Calculated properties

LiNi2O4 (space group #166)
functional: r2SCAN+U
density: 4.78 g/cm³
energy above competing phases: 22 meV/atom

RbAlTiO4 (space group #82)
functional: r2SCAN
density: 2.88 g/cm³
cohesive energy: 5.96 eV/atom

CoTcCl5 (space group C2/m)
functional: r2SCAN+U+rVV10
density: 3.55 g/cm³
energy above competing phases: 22 meV/atom

TaSiCl8 (space group #2)
functional: r2SCAN+rVV10
density: 3.07 g/cm³
cohesive energy: 3.92 eV/atom

rhombohedral perovskite caesium germanium chloride
functional: rev-vdW-DF2
density: 3.34 g/cm³
energy above competing phases: -24 meV/atom
measured: CsGeCl3 (hexagonal): density 3.15 g/cm³ (298 K)

V2MoO6 (space group C2/m)
functional: r2SCAN
density: 5.24 g/cm³
energy above competing phases: 5 meV/atom
cohesive energy: 6.01 eV/atom
states at Fermi level: 0.28 per eV per atom

cubic aluminum trifluoride, non-spin-polarized
functional: PBE
density: 2.89 g/cm³
cohesive energy: 5.25 eV/atom
measured: AlF3 (R-3c): cohesive energy 2067.5 kJ/mol (298 K, enthalpy of atomisation at 298.15 K); AlF3 (trigonal, R-3c): density 3.1 g/cm³

Sc2Rh5AgB2 (space group P4/mmm)
functional: r2SCAN
density: 8.66 g/cm³
cohesive energy: 5.69 eV/atom
states at Fermi level: 0.069 per eV per atom

CaAlSiN3 (space group P21)
functional: r2SCAN
density: 3.25 g/cm³
energy above competing phases: -27 meV/atom
cohesive energy: 5.64 eV/atom
measured: CaAlSiN3 (Cmc21): density 3.26 g/cm³ (Eu2+-activated phosphor)

U6Se5S7 (space group Amm2)
functional: r2SCAN
density: 8.62 g/cm³
energy above competing phases: 24 meV/atom
cohesive energy: 5.39 eV/atom
states at Fermi level: 0.25 per eV per atom

Mn3V2O8 (space group Cmce)
functional: r2SCAN+U
density: 4.24 g/cm³
energy above competing phases: -18 meV/atom

HfMoO4(TeO3) (space group #1)
functional: r2SCAN+D4
density: 4.92 g/cm³

EuCrN3 (space group Pm-3m)
functional: PBE
density: 7.50 g/cm³
energy above competing phases: 335 meV/atom
cohesive energy: 4.77 eV/atom
states at Fermi level: 0.69 per eV per atom

CsCrCl2F (space group #152)
functional: r2SCAN
density: 3.94 g/cm³
energy above competing phases: 113 meV/atom
cohesive energy: 3.62 eV/atom

Fe2PdBr8 (space group #12)
functional: r2SCAN+U+rVV10
density: 4.22 g/cm³
energy above competing phases: 67 meV/atom

LiV2F6 (space group #149)
functional: r2SCAN+U
density: 3.75 g/cm³